First-principles data

Compound  Symmetry  Functional  Remark  Conduction-band effective mass [mₑ]
orthorhombic Cu1 Se3 Sr1 Y1  Cmcm  r²SCAN+rVV10  -  0.63
monoclinic As2 Cs1 H4 Rb1  Pm  hybrid DFT (HSE06)  -  0.35
orthorhombic Be4 Cd1 S2 Se3  Imm2  hybrid DFT (HSE06)  -  0.44
trigonal S5 Se1 Sn3  P31m  HLE17  -  0.53
monoclinic Mo3 S3 Se2 Te1  Cm  GFN1-xTB (tight binding)  doubtful: it relaxed to a cell whose proportions differ from the given one's by over 8%  1.22
monoclinic ordered SiTe1.5S0.5  C2  DFT-PBEsol  -  0.46
K3AlGa2O6  C2/m  DFT-PBEsol  -  0.35
rhombohedral B2 Ga1 Lu1 O6  R-3  DFT-PBEsol  -  0.58
cubic ordered Li3Sb0.75As0.25  Pm-3m  DFT (r2SCAN)  -  0.37
trigonal Cu1 S2 Y1  P3m1  DFT-PBEsol  -  0.66
cubic Ca3 Mg1 Te4  P-43m  DFT-PBEsol  -  0.30
cubic barium aluminum tantalate (Ba2AlTaO6)  Fm-3m  DFT (LDA)  -  0.78
monoclinic Ca1 O6 Ta1 V1  Cm  vdW-DF2  doubtful  3.05
monoclinic Au2 In2 S3 Se1  C2  r²SCAN+SOC  -  0.55
rhombohedral B1 Ba2 I1 N2  R-3m  SG4  -  0.37
triclinic Al1 Ga1 Mg1 S1 Se1 Te2  P1  DFT (r2SCAN)  doubtful: two programs disagree under PBEsol  0.48
rhombohedral Ga1 In2 N7 Sc4  R3m  BEEF-vdW  -  0.47
monoclinic Ni2 O7 P1 Ta1  Cm  HISS  not the ground state; doubtful  2.36
trigonal F6 Ga1 Sn1 Tl1  P3  TASK  -  0.86
orthorhombic ordered ZnSe0.5Te0.5  Pmn21  TASK  -  0.16
tetragonal Ga2 Mg1 N4 Pb1  I-42m  mTASK  -  0.16
trigonal Li2 Se2 Sr1  P-3m1  mBEEF  -  0.65
Ba2Ag5BiSe3S3  Cm  DFT (r2SCAN)  -  0.55
orthorhombic ordered AlAs0.75Sb0.25  Amm2  DFT (r2SCAN)  doubtful  0.21